Within unimolecular rate theory on PBE0-D3(BJ), gaseous Co(Me-amd)2 (10 Pa in 100 Pa of N2, Me-amd: N,N'-dimethylacetamidinate) (remark: the same calculation in ωB97M-V missed its lab check on main-group rates; a ground state's spin is unsure) is found to have an upper bound on the total one-step unimolecular decomposition rate constant, as log10(k/s⁻¹), at 100 °C of -17.8, an upper bound on the total one-step unimolecular decomposition rate constant, as log10(k/s⁻¹), at 200 °C of -9.8, an upper bound on the total one-step unimolecular decomposition rate constant, as log10(k/s⁻¹), at 300 °C of -4.4 and an upper bound on the total one-step unimolecular decomposition rate constant, as log10(k/s⁻¹), at 400 °C of -0.7.

gaseous Ru(Me-amd)2(CO)2 (10 Pa in 100 Pa of N2, Me-amd: N,N'-dimethylacetamidinate) was studied in unimolecular rate theory on PBE0-D3(BJ) (remark: the same calculation in ωB97M-V missed its lab check on main-group rates), where its upper bound on the total one-step unimolecular decomposition rate constant, as log10(k/s⁻¹), at 100 °C equals -7.4, its upper bound on the total one-step unimolecular decomposition rate constant, as log10(k/s⁻¹), at 200 °C equals -1.7, its upper bound on the total one-step unimolecular decomposition rate constant, as log10(k/s⁻¹), at 300 °C equals 1.6 and its upper bound on the total one-step unimolecular decomposition rate constant, as log10(k/s⁻¹), at 400 °C equals 4.0.

Within unimolecular rate theory on ωB97M(2)//PBE0-D3(BJ), gaseous Nb((CH3)3CN)(N(CH3)2)3 (10 Pa in 100 Pa of N2) (remark: the same calculation in ωB97M-V missed its lab check on main-group rates) is found to have an upper bound on the total one-step unimolecular decomposition rate constant, as log10(k/s⁻¹), at 300 °C of -2.0 and an upper bound on the total one-step unimolecular decomposition rate constant, as log10(k/s⁻¹), at 400 °C of 1.1.

Within unimolecular rate theory on CCSD(T)//PBE0-D3(BJ), gaseous Al(CH3)Br2 (10 Pa in 100 Pa of N2) (remark: the same calculation in ωB97M-V missed its lab check on main-group rates) is found to have an upper bound on the total one-step unimolecular decomposition rate constant, as log10(k/s⁻¹), at 100 °C of -30.2 and an upper bound on the total one-step unimolecular decomposition rate constant, as log10(k/s⁻¹), at 200 °C of -20.2.

gaseous cyclo[C(CHCHO)CHCHCHCH] (10 Pa in 100 Pa of N2) was studied in unimolecular rate theory on r2SCAN-D4//PBE0-D3(BJ) (remark: the same calculation in ωB97M-V missed its lab check on main-group rates; faster routes may be missing), where its upper bound on the total one-step unimolecular decomposition rate constant, as log10(k/s⁻¹), at 100 °C equals -22.8, its upper bound on the total one-step unimolecular decomposition rate constant, as log10(k/s⁻¹), at 200 °C equals -14.4, its upper bound on the total one-step unimolecular decomposition rate constant, as log10(k/s⁻¹), at 300 °C equals -8.9, its upper bound on the total one-step unimolecular decomposition rate constant, as log10(k/s⁻¹), at 400 °C equals -5.0 and its lower bound on decomposition temperature T_dec, defined by a total one-step unimolecular rate of 0.01 s⁻¹ equals 505 °C.